At the PBEsol ΔSCF on r2SCAN+rVV10 geometries level, a surface Ti atom (bonded to H and 5 N; 0.1 Å above the adsorbate-free surface's top heavy atom) beside the adsorbed product of the step BH3 → BH2* + H* on clean (100)-oriented TiN surface (adsorbed at a surface density of 0.86 × 10¹⁴ per cm²) (remark: its lab check passed, but had no case like this; the product may have lower forms) shows a Ti 2p3/2 chemical shift referenced to the substrate's own Ti 2p3/2 line of 0.08 eV. According to r2SCAN ΔSCF on r2SCAN+rVV10 geometries, a Ti atom (in F3Ti; bonded to 3 F, and to 2 O of the surface) of the adsorbed product of the step O-H* + TiF4 → O-TiF3* + HF on hydroxylated anatase TiO2(001), with 4.7 terminal OH per nm² (coverage 0.78 per nm²) (remark: its lab check passed, but had no case like this; the real surface's full reconstruction is left out; the product may have lower forms; less sure, as electrons probably drifted into a level that the hole pulls down; less sure for a transition metal in a compound) has a Ti 2p3/2 chemical shift referenced to the substrate's own Ti 2p3/2 line of 0.62 eV and a final-state contribution to the Ti 2p3/2 core-level shift relative to the substrate peak of 1.11 eV. At the r2SCAN ΔSCF on r2SCAN+rVV10 geometries level, a surface Ti atom (bonded to 8 Si, and to F of the adsorbate; level with the adsorbate-free surface's top heavy atom) beside intact adsorbed octafluorocyclobutane on bare C54-TiSi2(001) (coverage 0.64 per nm²) (remark: its lab check passed, but had no case like this; the thin slab distorts; the surface is metastable, as it has a lower form; at best metastable, as a reacted form is lower) shows a Ti 2p3/2 chemical shift referenced to the substrate's own Ti 2p3/2 line of 0.49 eV, an initial-state Ti 2p3/2 chemical shift referenced to the substrate signal of 0.87 eV and a final-state contribution to the Ti 2p3/2 core-level shift relative to the substrate peak of -0.38 eV.